crystal & symmetry & theory & result \\
\hline
spinel HgAl$_{2}$S$_{4}$ & - & r2SCAN + SOC & E$_{g}$ (r2SCAN+SOC) 1.72 eV \\
BaAg$_{2}$CuF$_{6}$ (barium silver copper fluoride) & P2$_{1}$/c & HSE06 & calculated direct band gap 3.74 eV \\
MgTi2NiPt2Zn2 & P-4m2 & r²SCAN & atomic volume 14.5 Å3/atom \\
AgSe$_{2}$ (silver selenide) & Pa$\bar{3}$ & r²SCAN & real part ε$_{1}$ of the complex permittivity for 633 nm light 3.1; imaginary dielectric function ε$_{2}$(633 nm) 2.2 \\